Calculated properties

PBEsol on r2SCAN geometries run on NiSi [Pnma], interstitial Fe diffusion, axes b < a < c (remark: not checked against measurements) finished: migration barrier (along [010]) = 2.57 eV, migration barrier (within the (100) plane) = 2.76 eV, migration barrier (in all three dimensions) = 3.47 eV, solution energy at the highest saddle (against bulk Fe) = 3.32 eV, energy of the true interstitial above the lowest form, where it takes a host atom's site = 0.90 eV, migration barrier as a true interstitial, never resting on a host atom's site = 2.56 eV
RPBE on r2SCAN geometries run on Mo [Im-3m], Cu diffusing by the vacancy mechanism, on Mo's site, paired with a vacancy of Mo (remark: not checked against measurements) finished: migration barrier (in all three dimensions) = 1.21 eV, top of the highest hop in which the guest moves (above the lowest guest-vacancy pair) = 0.45 eV, solute-vacancy binding energy (positive if they attract) = 0.22 eV
RPBE on r2SCAN geometries run on RuAl [Pm-3m], Ti diffusing by the vacancy mechanism, on Al's site, paired with a vacancy of Al (remark: not checked against measurements; activation energies built on it missed their lab check) finished: migration barrier (in all three dimensions) = 3.09 eV, top of the highest hop in which the guest moves (above the lowest guest-vacancy pair) = 3.09 eV
r2SCAN run on low quartz (SiO2), interstitial B diffusion, path: the lowest for long-range travel along one line, charge +3 (remark: not checked against measurements) finished: migration barrier = 0.77 eV
RPBE run on the Cu vacancy on fcc Cu(111), in a larger cell of 150 sites, ideal cut (remark: the same calculation in r2SCAN missed its lab check on pure metals' adatoms) finished: migration barrier = 0.63 eV
PBEsol run on diffusion of the Co vacancy along the Σ5 (310)[001] symmetric tilt grain boundary in fluorite CoSi2 (remark: not checked against measurements) finished: migration barrier (along [001]) = 2.57 eV, migration barrier (along [1-30]) = 3.35 eV, migration barrier in the easiest direction minus the bulk's = 0.01 eV, migration barrier in the easiest direction minus the bulk's, plus the segregation energy = -1.01 eV
RPBE run on Ni2Al3 [P-3m1], Ni interstitial (remark: the same calculation in r2SCAN missed its lab check on diffusion in compounds; a lower path may exist) finished: migration barrier (along c) = 4.59 eV, activation energy of diffusion, formation plus migration (along c, stoichiometric crystal at 300 °C) = 5.11 eV
optB86b-vdW on r2SCAN geometries run on NbN [P-6m2], Cu diffusing by the vacancy mechanism, on N's site, paired with a vacancy of N (remark: not checked against measurements; activation energies built on it missed their lab check) finished: migration barrier (within the (001) plane) = 2.58 eV, upper bound on the migration barrier (in all three dimensions) = 5.12 eV, top of the highest hop in which the guest moves (above the lowest guest-vacancy pair) = 0.65 eV
HSE06 run on cubic BAs [F-43m], P migration by the interstitial mechanism, path: the lowest for long-range travel, charge -1 (remark: not checked against measurements) finished: migration barrier = 1.74 eV, migration volume (positive if pressure raises the barrier) = 1.6 Å³, slope of the migration barrier with tensile biaxial strain in the (001) plane (minimum over orientations) = -32 meV/%, slope of the migration barrier with tensile biaxial strain in the (001) plane (maximum over orientations) = -17 meV/%, slope of the migration barrier with tensile strain under uniaxial stress along [110] (minimum over orientations) = -154 meV/%, slope of the migration barrier with tensile strain under uniaxial stress along [110] (maximum over orientations) = 123 meV/%
HSE06 on r2SCAN geometries run on W2N [I41/amd], interstitial Cu diffusion (remark: not checked against measurements; the host's order may not be its lowest; a hybrid on so coarse a k-mesh is unreliable in a metal) finished: migration barrier (within the (001) plane) = 2.22 eV
RPBE run on Pd2Si [P-62m], missing Si atom (remark: the same calculation in r2SCAN missed its lab check on diffusion in compounds; a lower path may exist; the crystal distorts easily, so it may depend on the cell) finished: migration barrier (in the basal plane) = 1.88 eV, activation energy of diffusion, formation plus migration (in the basal plane, stoichiometric crystal at 300 °C) = 3.19 eV
PBEsol run on fcc Ir [Fm-3m], Mo migration by the vacancy mechanism, path: the lowest for long-range travel, on Ir's site, paired with a vacancy of Ir finished: migration barrier = 2.98 eV
PBEsol run on NbSi2 [P6222], Nb_Si-V_Si pair (remark: the same calculation in r2SCAN missed its lab check on diffusion in compounds) finished: migration barrier (along c) = 1.70 eV, activation energy of diffusion, formation plus migration (along c, stoichiometric crystal at 300 °C) = 6.05 eV
HSE06 on r2SCAN geometries run on Mo2C [Pbcn], Cu diffusing by the vacancy mechanism, on Mo's site, paired with a vacancy of Mo, axes a < c < b (remark: not checked against measurements; a hybrid on so coarse a k-mesh is unreliable in a metal; activation energies built on it missed their lab check) finished: migration barrier (along [001]) = 2.99 eV
PBEsol on r2SCAN geometries run on Zr [P63/mmc], interstitial Cu diffusion (remark: not checked against measurements; a lower path may be missing; activation energies built on it missed their lab check) finished: migration barrier (in all three dimensions) = 0.21 eV
HSE06 run on 4H-SiC, interstitial Hf diffusion, path: the lowest for long-range travel within one plane, charge +4 (remark: not checked against measurements) finished: migration barrier = 2.42 eV